Simulation summary

Compound; Space group; Functional; Total magnetic moment per atom [μB/atom]
KTl2BiF6; Fm-3m; r²SCAN; 0.00